{"compound": "tetragonal Al12CoPt3", "space_group": "P4/mmm, #123", "method": "MS1", "density of states within about 0.4 eV of the Fermi energy [states/eV per atom]": 0.394}
{"compound": "rhombohedral ordered In0.5Ga0.5Bi", "space_group": "R3m, #160", "method": "GAM", "density of states within about 0.4 eV of the Fermi energy [states/eV per atom]": 0.142}
{"compound": "orthorhombic CN2V2W", "space_group": "Fmmm, #69", "system": "using the CrV2CN2 cell parameters", "method": "rev-vdW-DF2", "density of states within about 0.4 eV of the Fermi energy [states/eV per atom]": 0.710}
{"compound": "orthorhombic PuRu2Si2", "space_group": "Fmmm, #69", "system": "biaxial ε_∥ = +3.6%, (001) plane", "method": "DFT (PBEsol)", "remark": "not the ground state", "density of states within about 0.4 eV of the Fermi energy [states/eV per atom]": 1.760, "largest atomic spin magnetic moment [Bohr magnetons]": 4.914, "energy difference ΔE with respect to the unstrained lattice [meV per atom]": 36.15, "mean in-plane stress (negative in compression) [GPa]": 9.819}